DFT results

With HSE06 + transition-state theory with a kT/h prefactor, we obtain for a near-interface oxygen vacancy in the a-Al$_2$O$_3$/ZnO(11$\bar{2}$0) stack (0.5 Å into the ZnO from interface 1, total charge +2, reaction: H in the O vacancy + H on a nearby anion → the vacancy + H2) (remark: one path at one site in one model; the reactants have a lower arrangement; not checked against measurements) a log10 of the ZPE-corrected forward rate constant in s⁻¹ at 125 °C of 2.0 and a log10 of the ZPE-corrected forward rate constant in s⁻¹ at 400 °C of 6.7.
With optB88-vdW on rev-vdW-DF2 geometries, we obtain for an ordered monolayer of the sulfonic acid C8H18O3S (R-SO3H → RSO3* + ½ H2, R = octyl) on clean Ni(111) (coverage 3.85 molecules nm⁻², 1 per surface cell) (remark: not checked against measurements) an average reaction energy per adsorbate (uncoated surface and gas as reference, negative = favourable) of -2.01 eV.
Calculations on an O atom (bonded to 2 In and 2 Zn; 2.83 Å from the defect) at interstitial H (charge -1; as a hydroxyl; nearest metals In at 2.5 Å, In at 2.6 Å, In at 2.8 Å, In at 2.9 Å and In at 3.3 Å) in amorphous In-Zn-O with In:Zn = 1:2 with HSE06 on r²SCAN geometries (remark: such values missed their lab check; a learned potential made the glass; metals trap two of the electrons, and in HSE06 such forms are almost never as stable as charge +1; includes a lasting rearrangement of the glass) yield a ¹⁷O NMR quadrupolar coupling parameter C_Q of -1.09 MHz.
With r²SCAN on HSE06 geometries, we obtain for the Be$_{Ga}$–P$_{N}$ complex in gallium(III) nitride (charge 0, spin 1/2, about Cs symmetry, nucleus: Ga with 3 N at 1.92 to 1.94 Å and 1 P at 2.24 Å, 2.24 Å from the atom with the most spin, mean of 2 alike) (remark: the sign means little, as η is near 1) a nuclear quadrupole coupling constant (NQCC) of gallium-69 of -6.26 MHz.
With HSE06 + one-dimensional multiphonon theory, we obtain for the N$_{O}$–v$_{O}$ complex in monoclinic hafnium dioxide (at O sites with 3 Hf neighbors (average 2.08 Å) and 3 Hf neighbors (average 2.08 Å), spin moment 1 μB in the +2 charge state and 0 μB in the +1 charge state, with the +1 charge state in a metastable structure) (remark: one charge is never the lowest (negative U); the host also self-traps holes; such values missed their lab check badly, and real capture can be far faster) a σ$_p$ (direct multiphonon, 300 K, q = +1) of 1.9e-18 cm², a σ$_p$ (direct multiphonon, 150 K, q = +1) of 1.3e-19 cm², a σ$_p$ (direct multiphonon, 450 K, q = +1) of 7.8e-18 cm², a nonradiative hole capture coefficient at 300 K, direct multiphonon emission, for a centre initially in charge state +1 of 1.2e-11 cm³/s and a local Arrhenius activation energy of the cross-section for capturing a hole at charge +1, near 300 K of 0.10 eV.
With PBEsol on rescaled r²SCAN geometries, we obtain for a substrate-free layer, 2.95 nm thick, parallel to the (10$\bar{1}$1) plane of rhenium (#194) (28 atomic layers, Re termination top and bottom, bulk-truncated d$_{12}$ = 0.35 Å) a DOS at E$_F$ of 0.800 states/(eV atom).
Calculations on an In atom (bonded to 5 O; to 6 O without the defect; 2.29 Å from the defect) at an O vacancy holding one H (charge +1; as H on metal; the missing O was bonded to 2 In and 2 Zn; nearest metals Zn at 2.0 Å, In at 2.3 Å, In at 2.3 Å, Zn at 3.0 Å and Zn at 3.1 Å) in amorphous In-Ga-Zn oxide (In:Ga:Zn = 2:1:3) with LAK on r²SCAN geometries (remark: such values missed their lab check, which had only other elements; a learned potential made the glass) yield a ¹¹⁵In C_Q of -147 MHz.
Calculations on the C$_{Si}$–Na$_{i}$ complex in silicon (M$_{tot}$ = 0 μ_B at q = +1, M$_{tot}$ = 1 μ_B at q = 0) with DD-r²SCAN (remark: one charge is never the lowest (negative U); the pair isn't bound at some charges) yield an ε(+/0) − E$_v$ of 0.94 eV and an E$_c$ − ε(+/0) of 0.20 eV.
Calculations on the etch step (*Ge)2(*SiH)Ge• + HCl(g) → (*Ge)2(*SiH)GeCl + H(g) (the dangling bond taking Cl from HCl) on Si0.5Ge0.5(100)-(2×1), with one H on each dimer atom (1.22 nm² cell) with HSE06-D3(BJ)//r²SCAN+rVV10 (remark: this method missed its lab check on barriers; one random arrangement of the alloy; semilocal DFT tends to lower or remove radicals' barriers) yield an intrinsic activation barrier (referenced to the adsorbed reactants) of 1.14 eV, a ΔE$_{TS}$ vs. isolated reactants of 0.88 eV, a reverse activation energy relative to the adsorbed products of 0.15 eV and an overall activation barrier including desorption (largest uphill energy difference from any state to a later one) of 1.14 eV.
With r²SCAN, we obtain for Bi impurity in nickel monoaluminide (#221) (chemical potentials bounded by the elemental phases or spontaneous vacancy formation, competing compounds not considered) (remark: this method missed its lab check; this route is in doubt) a Ni-rich equilibrium activation enthalpy of diffusion via V_Al, with its most stable site as the zero of energy of 2.54 eV and an equilibrium activation energy for diffusion by the Al vacancy mechanism, relative to its most stable site (Al-rich limit) of 3.60 eV.
Calculations on Ag diffusion along the coincidence-site-lattice interface between Cu(111) and β-Si$_3$N$_4$(0001) (9:1 coincidence cell, rotation angle 0°, Si$_3$N$_4$ strained by -0.3% and -0.3%) with RPBE (remark: the same calculation in r2SCAN missed its lab check; an idealized interface; may depend on the cell's width) yield a silver interstitial or interstitialcy migration barrier in the [$\bar{1}$01] direction of 1.78 eV and a silver interstitial or interstitialcy migration barrier in the [1$\bar{2}$1] direction of 1.78 eV.
With r²SCAN+rVV10, we obtain for the band of the bend of OH bonded to Al, Ga and In (the lower in wavenumber of 2 such; one mode per cell) at the reacting site after the step O-H* + O-AlMe2* → (O)2AlMe* + CH4 (earlier: AlMe3 monomer binds at O-H and loses Me as CH4) on amorphous InGaZnO4 with 6.9 OH per nm² (1.2 nm² cell) (remark: such values missed their lab check in r2SCAN+rVV10; one small patch, and a learned potential made the glass; noisy force constants; the product may have lower forms) a wave number (harmonic) of 926 1/cm and a harmonic frequency of the deuterated isotopologue (D replacing H) of 674 1/cm.
Calculations on a single Fe adatom at an A step (with a square microfacet) of Ag(111) with transition-state theory on RPBE with r²SCAN+rVV10's prefactor (remark: the same calculation in r2SCAN+rVV10 missed its lab check on barriers) yield a per-path rate constant for interlayer hopping down the step at 25 °C of 73000 s⁻¹, a per-path rate constant for interlayer hopping down the step at 100 °C of 2.4e+06 s⁻¹, a per-path rate constant for interlayer hopping down the step at 250 °C of 1.3e+08 s⁻¹ and a per-path rate constant for interlayer hopping down the step at 400 °C of 1.2e+09 s⁻¹.
Calculations on Br(ads) on tetragonal MoSi$_2$(112) with Si termination and 12.1 O(ads) per nm² already present (lateral cell area: 1.24 nm²) with optB88-vdW//rev-vdW-DF2 (remark: the same calculation in rev-vdW-DF2 missed its lab check on clean surfaces; the surface itself rearranges; the layer rearranges into a higher form than its reference, and a lower one may exist; the layer has a lower arrangement that the search missed; may include a further rebuilding of the surface) yield an energy of adsorption (negative = exothermic) of -3.33 eV and a change in adsorbate binding energy from the clean surface (positive = weakened, negative = strengthened) of -0.08 eV.
With r²SCAN+rVV10 on rev-vdW-DF2 geometries, we obtain for an ordered monolayer of the thiol C10H5F17S (R-SH → RS* + ½ H2, R = 1H,1H,2H,2H-perfluorodecyl) on clean Pt(111) (coverage 3 molecules nm⁻², 1 per surface cell) (remark: this kind of calculation missed its lab check; such changes were mostly too negative) a work function change upon coating of -0.28 eV.
With collision-limit rate theory on ωB97M-V//ωB97X-D3(BJ), we obtain for the gas-phase protolysis Cu(P(CH3)3)(acac) + CH3OH → Cu(P(CH3)3)(CH3O) + Hacac (Hacac: acetylacetone (enol), acac: acetylacetonate) (remark: this method missed its lab check on rates; no saddle was found, and the real rate may be far lower) a log10 of an upper limit on the rate constant (cm³ molecule⁻¹ s⁻¹) at 100 °C in the high-pressure limit of -20.0, a log10 of an upper limit on the rate constant (cm³ molecule⁻¹ s⁻¹) at 200 °C in the high-pressure limit of -17.5, a log10 of an upper limit on the rate constant (cm³ molecule⁻¹ s⁻¹) at 300 °C in the high-pressure limit of -15.8 and a log10 of an upper limit on the rate constant (cm³ molecule⁻¹ s⁻¹) at 400 °C in the high-pressure limit of -14.7.